Computed values

1. tetragonal BaPr₂PdO₅ (space group P4/mbm): hybrid DFT (HSE06) (remark: 4f levels left out) computed minimum direct energy gap 4.18 eV
2. trigonal LaRhTeO₆ (space group P-31c): hybrid DFT (HSE06) computed minimum direct energy gap 4.15 eV
3. BaZnBe2O4 (space group P-62c): hybrid DFT (HSE06) computed minimum direct energy gap 4.38 eV, computed energy gap including spin-orbit interaction 4.36 eV
4. MgO (space group Fm-3m): hybrid DFT (HSE06) computed minimum direct energy gap 6.68 eV; vs observed: band gap 7.5 eV (rocksalt, direct)
5. monoclinic Mg₂HgZn₂Se₅ (space group C2): hybrid DFT (HSE06) computed minimum direct energy gap 2.29 eV, computed energy gap including spin-orbit interaction 2.16 eV
6. scheelite-type lutetium orthovanadate: hybrid DFT (HSE06) computed minimum direct energy gap 4.19 eV; vs observed: LuVO4 (I41/amd): band gap 3.8 eV (single crystal)
7. monoclinic calcium hexaborate (CaB₆O₁₀) (space group P2₁/c): hybrid DFT (HSE06) computed minimum direct energy gap 7.70 eV
8. Tl2HgTe2 (space group Pbam): hybrid DFT (HSE06) computed minimum direct energy gap 0.81 eV
9. monoclinic K₂Gd₂Sb₂Se₉ (space group C2/m): hybrid DFT (HSE06) computed minimum direct energy gap 1.62 eV, computed energy gap including spin-orbit interaction 1.49 eV
10. BaAlH5 (space group Pna21): hybrid DFT (HSE06) computed minimum direct energy gap 3.80 eV, computed energy gap including spin-orbit interaction 3.65 eV
11. cubic RhSbSe (space group P2₁3): hybrid DFT (HSE06) computed minimum direct energy gap 1.53 eV
12. tetragonal Mg₃MnTe₄ (space group I-42m): hybrid DFT (HSE06) computed minimum direct energy gap 3.21 eV